DFT results

Mo3ReS7Te [P3m1], neutral F interstitial, 36-atom cell by rVV10 → average DOS within approximately ±0.4 eV of the Fermi level 0.150 states/eV per atom
cubic lead zirconium niobium oxide (Pb2ZrNbO6) [Fm-3m] by r2SCAN → average DOS within approximately ±0.4 eV of the Fermi level 0.370 states/eV per atom, highest Γ-point phonon frequency of the simulation cell 786.5 cm⁻¹